DFT results

PBEsol+SOC gives Ga(Fe) (site 1 of 2) in cesium iron fluoride Cs7Fe4F15 in P21/c (1 in 8) a total magnetization of the cell of 26.98 μ_B, a largest atomic spin magnetic moment of 3.591 μ_B and a largest absolute orbital contribution to an atom's magnetic moment of 0.133 μ_B.